Computed values

We ran r2SCAN+U+rVV10 on Br8MnZn2 [C2/m, no. 12] and found that its electron density-of-states effective mass is 4.0 mₑ, its effective density of states at the conduction band edge at 300 K is 2e+20 cm^-3, its energy separation to the next conduction band of the same spin is 0.19 eV, its separation between the spin-up and spin-down conduction band minima is 2.57 eV, its hole effective mass m_h* is 1.6 mₑ and its hole DOS effective mass is 1.9 mₑ.
When In2P2S6 [Pc, no. 7] is calculated with r2SCAN+rVV10 shifted to the HSE06 gap, the calculated optical absorption onset relative to E_g is 0.17 eV, the direct absorption edge (α = 10 μm⁻¹) is 2.87 eV, the absorption coefficient at 589 nm from direct transitions is 8.8 per μm and the theoretical maximum power conversion efficiency of a 0.5 μm thick solar cell from direct absorption is 27.6 %.